Computed values

According to rev-vdW-DF2//r²SCAN+rVV10, the reaction PH3(g) + Cl* → PH2* + HCl(g) (exchange with a surface group; the two bonds swap partners) at a surface Si atom on Cl-covered Si(110) (1.25 nm² cell) (remark: not checked against measurements; includes the strain of a crowded layer) has a pre-reaction adsorption energy, negative when bound of -0.17 eV, a net reaction energy including product desorption, from separated reactants to separated products of 0.45 eV, a product-complex energy relative to the separated reactants (products adsorbed, not yet desorbed) of 0.26 eV and an energy needed to release the adsorbed product into the gas phase of 0.20 eV.
At the HSE06-D3(BJ)//r²SCAN+rVV10 with a ωB97M-V cluster correction level, the etch step (*O)3Si(OH) + HCl(g) → (*O)3SiCl + H2O(g) (HCl replacing OH) on amorphous SiO2 with 1.4 free OH per nm² (at the Si that starts bonded to O at 1.62, O at 1.64, O at 1.64 and O at 1.66 Å, whose 1.62 Å bond breaks, 1.45 nm² cell) (remark: not checked against measurements; one patch of a glass that a learned potential made; one site of one small amorphous model; the surface is metastable, as it has a lower form) shows an initial-state adsorption energy E$_{ad}$ (negative for binding) of -0.38 eV.
At the RPBE//r²SCAN+rVV10 level, the reaction SiH3Cl(g) → SiH3* + Cl* (dissociative adsorption; SiH3 goes to the Ge atom and Cl to the Si atom) at the two atoms of one dimer (bare Si and bare Ge) on otherwise hydrogen-terminated Si(001) 2x1 surface (surface cell area 2.36 nm²) (remark: not checked against measurements) shows a pre-reaction adsorption energy, negative when bound of 0.07 eV and a reaction energy from separated reactants to product of -1.45 eV.